Calculated properties

formula, space group, system, theory, result
PbThI6, P-31c, interstitial H, "r2SCAN+rVV10, against HSE06's band edges", donor ionization energy 1.28 eV; interstitial hydrogen acceptor energy E_A − E_V 1.66 eV; depth of the defect's deepest level from the nearer band edge 1.28 eV
Mg2SiS4, "Fd-3m, cubic", P(S) center, "r2SCAN, against HSE06's band edges", donor ionization energy 0.74 eV; dopant acceptor level above the valence band maximum 1.80 eV; depth of the defect's deepest level from the nearer band edge 0.74 eV
Ca3PN, "Pnma, orthorhombic", C(N) center, "r2SCAN+rVV10, against HSE06's band edges", donor ionization energy 1.60 eV; acceptor level position above E_v 1.18 eV; depth of the defect's deepest level from the nearer band edge 0.89 eV
Pb3(AsO4)2, C2, Tl on Pb's site, "r2SCAN, against HSE06's band edges", donor ionization energy 3.61 eV; dopant acceptor level above the valence band maximum 1.15 eV; depth of the defect's deepest level from the nearer band edge 1.15 eV
RbBi2Br7, "P-1, triclinic", H(i) center, "r2SCAN+rVV10, against HSE06's band edges", donor ionization energy 1.41 eV; acceptor level position above E_v 2.29 eV
CsPdBr3, P21/c, Se on Br's site, "r2SCAN+rVV10, against HSE06's band edges", donor ionization energy 1.73 eV; acceptor level position above E_v 2.05 eV; depth of the defect's deepest level from the nearer band edge 0.75 eV
Ag2TeCl6, P-31m, interstitial H, "r2SCAN+rVV10, against HSE06's band edges", donor ionization energy 0.97 eV; depth of the defect's deepest level from the nearer band edge 0.97 eV
Li3AlTe3, "C222_1, orthorhombic", Sb(Te) center, "r2SCAN+rVV10, against HSE06's band edges", donor ionization energy 2.32 eV; dopant acceptor level above the VBM 1.30 eV; depth of the defect's deepest level from the nearer band edge 1.30 eV
calcite-type GaBO3, -, Si(Ga) center, "r2SCAN, against HSE06's band edges", donor ionization energy 0.52 eV; depth of the defect's deepest level from the nearer band edge 0.52 eV
BaBe2N2, "I4/mcm, tetragonal", H(i) center, "r2SCAN, against HSE06's band edges", donor ionization energy 0.44 eV; acceptor level position above E_v 1.88 eV; depth of the defect's deepest level from the nearer band edge 0.44 eV
Cs2Ag2ZrTe4, "C222, orthorhombic", H(i) center, "r2SCAN+rVV10, against HSE06's band edges", donor ionization energy 1.13 eV; acceptor level position above E_v 0.87 eV; depth of the defect's deepest level from the nearer band edge 0.87 eV
KYSiSe4, "P2_1, monoclinic", H(i) center, "r2SCAN+rVV10, against HSE06's band edges", donor ionization energy 1.38 eV; acceptor level position above E_v 1.74 eV; depth of the defect's deepest level from the nearer band edge 1.38 eV